DFT results

We ran r2SCAN+rVV10 on Zn4TeSe3 (I-42m) and found that its hydrogenic donor binding energy is 18.9 meV, its effective Bohr radius of a hydrogenic donor is 39.2 Å and its total (electronic + ionic) dielectric constant ε0 for screening of a point charge is 9.7.